Ga4GeTe7 (P-3m1) (on the lattice of Sc4GeTe7) was studied in r²SCAN+rVV10, where its density of states N(E) averaged over approximately EF ± 0.4 eV equals 0.421 states/eV per atom.
CoNiAl2 (Imm2) was studied in DFT (PBE), where its density of states N(E) averaged over approximately EF ± 0.4 eV equals 0.541 states/eV per atom, its DOS spin polarization near EF equals -1.40 % and its largest local spin magnetic moment μ_spin equals 0.495 μB.
Within DFT (PBEsol), HfZr2NbO8 (Pmm2) (+1.5% uniaxial strain along [100]) (remark: doubtful) is found to have a density of states N(E) averaged over approximately EF ± 0.4 eV of 0.256 states/eV per atom.
trigonal Mo3ReS6Se2 (P3m1) was studied in GFN1-xTB (tight binding) (remark: doubtful: it relaxed to a cell whose proportions differ from the given one's by over 8%), where its density of states N(E) averaged over approximately EF ± 0.4 eV equals 0.248 states/eV per atom.
Within BLYP, triclinic P2PtSn3 (P1) is found to have a density of states N(E) averaged over approximately EF ± 0.4 eV of 0.178 states/eV per atom.
MnFePtNi (Pmmm) (-0.8% biaxial strain in the (001) plane) was studied in DFT (PBEsol), where its density of states N(E) averaged over approximately EF ± 0.4 eV equals 0.914 states/eV per atom, its largest local spin magnetic moment μ_spin equals 3.066 μB, its total energy per atom referenced to zero strain equals 1.369 meV per atom and its average in-plane stress (tensile positive) equals -2.287 GPa.
monoclinic BaO8P2W (C2/m) was studied in WC (remark: doubtful), where its density of states N(E) averaged over approximately EF ± 0.4 eV equals 0.521 states/eV per atom.
tetragonal OV (I4/mmm) (+5.4% shear strain between [110] and [001]) was studied in DFT (PBE), where its density of states N(E) averaged over approximately EF ± 0.4 eV equals 0.530 states/eV per atom, its largest local spin magnetic moment μ_spin equals 2.002 μB, its total energy per atom referenced to zero strain equals -0.832 meV per atom and its shear stress σs equals -0.414 GPa.